Simulation summary

Task: estimate the r2SCAN+SOC result for La3Pt9AlB2 (lanthanum platinum aluminum boride) [P-3m1, #164].
Answer: density of electronic states g(E) within roughly 0.4 eV on either side of the Fermi level 0.306 states/eV per atom

Q: What does r2SCANh give for a neutral vacant tin site (Va_Sn) in Sr-Mn-Sn compound SrMnSn [P4/nmm, #129] (24 atoms per supercell) (remark: doubtful)?
A: The total magnetization of the cell is 0.000 μ_B.

Task: estimate the DFT (PBEsol) result for Al4Zr2C5 (aluminum zirconium carbide) [C2/m, #12] (remark: doubtful: it relaxed to a cell whose proportions differ from the given one's by over 8%).
Answer: density of electronic states g(E) within roughly 0.4 eV on either side of the Fermi level 0.175 states/eV per atom

Task: estimate the DFT-LDA result for the (010) surface plane of beta-RbCO2 (11.3 Å thin film) (remark: doubtful).
Answer: work function 4.11 eV

Task: estimate the HISS result for the (11-20) surface plane of FeNaO6I [P312, #149] (7.5 Å thin film) (remark: doubtful).
Answer: ionisation energy 8.99 eV

Task: estimate the optB86b-vdW result for Hf2AlN (hafnium aluminum nitride) [R-3m, #166].
Answer: density of electronic states g(E) within roughly 0.4 eV on either side of the Fermi level 0.350 states/eV per atom

Q: What does GW (G0W0@r2SCAN) give for the (101) surface of Sr2SbBr [I41/amd] (5.8 Å film)?
A: The theoretical energy band gap is 2.79 eV.

Task: estimate the DFT-LDA result for the (11-20) surface plane of ordered Cd0.8Hg0.2Se [R3m, #160] (6.5 Å thin film) (remark: doubtful: it includes the strain energy of another functional's geometry).
Answer: surface energy σ 0.47 J/m²